Simulation summary

| formula | symmetry | case | method | remark | result |
|---|---|---|---|---|---|
| amorphous multicomponent oxide with In, Ga and Zn cations in a mole ratio of 1:3:6 | - | O atom (neighbours Ga at 1.85 Å (which has 3 O), Zn at 1.99 Å (4 O), In at 2.17 Å (5 O); 2.41 Å from the defect) at an O vacancy (charge 0; the missing O was bonded to 1 In, 2 Ga and 1 Zn; nearest metals Ga at 1.7 Å, Ga at 1.7 Å, Zn at 1.8 Å, In at 2.7 Å and Ga at 3.2 Å), broadened by 1 eV, energy scale aligned to the experimental peak of ZnO | r2SCAN with half a core hole | not checked against measurements; a learned potential made the glass | cross section at the 1st of 2 maxima in the O K-edge NEXAFS spectrum 1.19 Mb; σ_abs at O K-edge peak 2 of 2 0.63 Mb |
| Cu | Fm-3m | cleavage through a sheet of interstitial H in the (111) plane, 9.04 H per nm² or 1 per 2 primitive cells of the plane, neutral cell, cut between atomic planes 2.06 Å apart | PBEsol on rescaled r2SCAN geometries | not checked against measurements | change in rigid work of separation per H atom relative to the pure crystal -0.53 eV; ideal cleavage strength (rigid separation, estimated at the opening where the r2SCAN stress peaks) 19.4 GPa; relative shift of the maximum traction from the pure-crystal value, estimated at the opening of maximum traction in r2SCAN -17.6 % |
| diamond cubic Si | Fd-3m | Tl on Si's site, charge -1, no free-carrier scattering, 1e20 defects/cm³ | PBEsol (partly with r2SCAN force constants) + T-matrix and Boltzmann transport | the same calculation in r2SCAN missed its lab check on dopants that give free carriers | mean phonon-defect scattering rate τ⁻¹ at a frequency of 1 THz 3.3 ns⁻¹; mean phonon-defect scattering rate τ⁻¹ at a frequency of 1.5 THz 430 ns⁻¹; mean phonon-defect scattering rate τ⁻¹ at a frequency of 2 THz 88 ns⁻¹; mean phonon-defect scattering rate τ⁻¹ at a frequency of 3 THz 44 ns⁻¹; mean phonon-defect scattering rate τ⁻¹ at a frequency of 4 THz 81 ns⁻¹; mean phonon-defect scattering rate τ⁻¹ at a frequency of 6 THz 87 ns⁻¹ |
| polar orthorhombic (Pca21) ZrO2 with Yb on 18.8% of the cation sites and compensating vacancies on 4.69% of the O sites | - | stress-free, one quasi-random Zr26Yb6O61 cell | r2SCAN+rVV10 | not checked against measurements; the polar phase is strongly distorted | polycrystalline bulk modulus in the Hill approximation 199 GPa; Hill-averaged shear modulus 85 GPa |